{"formula": "amorphous InGaZnO4 of low density (5.53 g/cm³)", "case": "O atom (of a hydroxyl; neighbours Zn at 2.09 Å (which has 4 O), In at 2.11 Å (5 O), In at 2.27 Å (5 O); H at 0.970 Å; 0.97 Å from the defect) at an O vacancy holding two H (charge +2; as one H on metal and a hydroxyl; the missing O was bonded to 1 In, 1 Ga and 1 Zn; nearest metals Zn at 1.9 Å, In at 2.1 Å, Ga at 2.7 Å, Zn at 3.4 Å and Zn at 3.4 Å)", "xc": "r²SCAN", "remark": "such values missed their lab check; a learned potential made the glass", "electric quadrupole coupling constant C_Q of the O-17 nucleus [MHz]": -6.71, "EFG asymmetry parameter η": 0.53}